Calculated properties

HISS predicts that the H–S complex (H_i–S_O) in monoclinic HfO2 (space group P21/c, no. 14) (O site with 3 Hf ligands, mean bond length 2.08 Å, net spin moment 0 μB when the charge is +1 and 1 μB when it is 0) (remark: one charge is never the lowest (negative U); the host also self-traps holes; such values missed their lab check) has a vertical optical emission energy, defect to valence band, charge 0 before capture of 5.04 eV.
HISS gives an interstitial Ta atom (Ta_i) in β-N4Si3 (space group P63/m, no. 176) (spin magnetic moments of 0 and 1 μB in charge states -1 and -2, respectively, metastable in charge state -1) (remark: one charge is never the lowest (negative U); a lower electronic state was found; the same atoms are lower as another defect; such values missed their lab check) an E_em^vert (e⁻ capture, initial q = -1) of 1.42 eV, a Franck-Condon photoionization energy for electron release from charge -2 of 2.63 eV, a vertical optical emission energy, defect to valence band, charge -2 before capture of 3.99 eV and a vertical absorption energy for exciting a valence band electron to the defect at charge -1 of 5.20 eV.
DFT-HSE06 gives an Ir atom occupying a Ti lattice site (IrTi) in rutile O2Ti (space group P42/mnm, no. 136) (net spin moment: 1 μB for charge 0, 0 μB for charge -1) (remark: depends on the cell's size; the host also self-traps holes; such energies were too low in their lab check) a vertical optical emission energy, defect to valence band, charge -1 before capture of 1.21 eV and a vertical absorption energy for exciting a valence band electron to the defect at charge 0 of 2.55 eV.
DFT-HSE06 gives the vacancy–B complex (VC–BC) in 4H-CSi (both on k sites of C, spin moment 1 μB in charge state 0 and 0 μB in charge state -1) (remark: such energies were too low in their lab check) an E_em^vert (e⁻ capture, initial q = 0) of 0.47 eV, a Franck-Condon photoionization energy for electron release from charge -1 of 1.84 eV, a vertical optical emission energy, defect to valence band, charge -1 before capture of 1.30 eV and a vertical absorption energy for exciting a valence band electron to the defect at charge 0 of 2.67 eV.
DD-r2SCAN predicts that C on N's site in h-BN (space group P63/mmc) (net spin 1 μB at charge 0 and 0 μB at charge -1) (remark: such values missed their lab check) has an E_em^vert (e⁻ capture, initial q = 0) of 3.18 eV, a Franck-Condon photoionization energy for electron release from charge -1 of 4.08 eV, a vertical optical emission energy, defect to valence band, charge -1 before capture of 2.65 eV and a vertical absorption energy for exciting a valence band electron to the defect at charge 0 of 3.56 eV.
HISS gives the vacancy–Sn complex (VIn–SnGa) in GaInO4Zn (space group P2/m, no. 10) (ordered cation arrangement, at the In site with 6 O nearest neighbours, mean distance 2.19 Å, net magnetization 1 μB in charge state -1 and 0 μB in charge state -2) (remark: the same atoms are lower as another defect; such values missed their lab check) an E_em^vert (e⁻ capture, initial q = -1) of 0.86 eV, a Franck-Condon photoionization energy for electron release from charge -2 of 3.50 eV, a vertical optical emission energy, defect to valence band, charge -2 before capture of 0.54 eV and a vertical absorption energy for exciting a valence band electron to the defect at charge -1 of 3.18 eV.
DFT-r2SCAN predicts that the Ni–As complex (Ni_i–As_Si) in diamond cubic Si (net spin moment: 0 μB for charge +1, 1 μB for charge 0) (remark: the pair isn't bound at some charges; depends on the cell's size; such energies were too low in their lab check) has a vertical optical emission energy, defect to valence band, charge 0 before capture of 0.72 eV and a vertical absorption energy for exciting a valence band electron to the defect at charge +1 of 0.75 eV.
DD-r2SCAN predicts that N on O's site in alpha-Al2O3 (space group R-3c) (net spin 1 μB at charge +2 and 0 μB at charge +1) (remark: the spin is unsure; such values missed their lab check) has an E_em^vert (e⁻ capture, initial q = +2) of 5.95 eV, a Franck-Condon photoionization energy for electron release from charge +1 of 9.81 eV, a vertical optical emission energy, defect to valence band, charge +1 before capture of 0.34 eV and a vertical absorption energy for exciting a valence band electron to the defect at charge +2 of 4.20 eV.
HISS predicts that the vacancy–Ti complex (VO–TiGa) in beta-Ga2O3 (space group C2/m, no. 12) (Ga site: 6-fold O coordination, mean distance 2.00 Å, O site: 4-fold Ga coordination, mean distance 2.01 Å, net moment 0 μB (q = +3) and 1 μB (q = +2)) (remark: one charge is never the lowest (negative U); the pair isn't bound at some charges; the host also self-traps holes; such values missed their lab check) has a vertical optical emission energy, defect to valence band, charge +2 before capture of 1.92 eV and a vertical absorption energy for exciting a valence band electron to the defect at charge +3 of 4.32 eV.
DD-r2SCAN gives a C atom occupying an O lattice site (CO) in c-In2O3 (net spin moment: 0 μB for charge +6, 1 μB for charge +5) (remark: it has rearranged away from the named sites; one charge is never the lowest (negative U); an unsure charge correction; the host also self-traps holes; such values missed their lab check) a vertical optical emission energy, defect to valence band, charge +5 before capture of 1.11 eV.
HISS predicts that a Si atom occupying an Y lattice site (SiY) in cubic O3Y2 (Y site in a shell of 6 O, mean radius 2.28 Å, charge states 0 and -1 with net moments of 1 μB and 0 μB respectively, the -1 state being metastable) (remark: one charge is never the lowest (negative U); a lower electronic state was found; the host also self-traps holes; such values missed their lab check) has a vertical optical emission energy, defect to valence band, charge -1 before capture of 5.35 eV.
DD-r2SCAN gives a Zn atom occupying a Ge lattice site (ZnGe) in tetragonal GeO2 (net spin moment: 1 μB for charge -1, 0 μB for charge -2) (remark: such values missed their lab check) an E_em^vert (e⁻ capture, initial q = -1) of 2.75 eV, a Franck-Condon photoionization energy for electron release from charge -2 of 4.27 eV, a vertical optical emission energy, defect to valence band, charge -2 before capture of 0.73 eV and a vertical absorption energy for exciting a valence band electron to the defect at charge -1 of 2.24 eV.